DFT results

According to PET-OMat-S (machine-learned potential), indium on the gallium site in Ba1 Ga2 Ge1 Mn1 [No. 10] (1 in 12) has a substitution energy of 0.4 eV.
At the rMS-RPBEl level, S substituting for O (2-fold site) in NaInGe2O6 [C2/c] (1 in 24) (remark: doubtful: it includes the strain energy of another functional's geometry) shows a substitution energy of 2.7 eV.
At the rVV10 level, zinc on the germanium site in As1 Ge3 La1 Rh6 [No. 187] (1 in 9) (remark: doubtful: it includes the strain energy of another functional's geometry) shows a substitution energy of 0.8 eV.
At the PET-OMat-S (machine-learned potential) level, germanium on the silicon site in Co3 Si1 [No. 140] (1 in 8) shows a substitution energy of 1.0 eV.
At the MACE-MPA-0 (machine-learned potential) level, cadmium on the calcium site (site 2 of 3) in Ca6 Mg2 Sr1 [No. 123] (1 in 24) shows a substitution energy of -0.4 eV.
At the HSE level, tin on the lead site (site 1 of 2) in Ca1 Pb2 Sr1 Te4 [No. 10] (1 in 8) shows a substitution energy of 0.5 eV.
According to HSE, sulfur on the arsenic site (site 7 of 7) in Al1 As7 Ga5 In1 [No. 8] (1 in 21) (remark: doubtful: it includes the strain energy of another functional's geometry) has a substitution energy of 0.9 eV.
At the HSE level, arsenic on the phosphorus site in Cu3 Mg2 P1 [No. 194] (1 in 6) (remark: doubtful: it includes the strain energy of another functional's geometry) shows a substitution energy of 0.1 eV.